HSE06-D3(BJ) on r2SCAN+rVV10 geometries gives a parallel-aligned GaSe homobilayer halfway along the AbbA BccB to AbbA CaaC switching pathway (under a normal load of 8 GPa, stacking sequence read from the bottom, uppercase = anion) (remark: not checked against measurements; sensitive to the layer spacing, which this method didn't relax) an E − E(AbbA BccB), or H − H(AbbA BccB) of 92.30 meV per unit cell.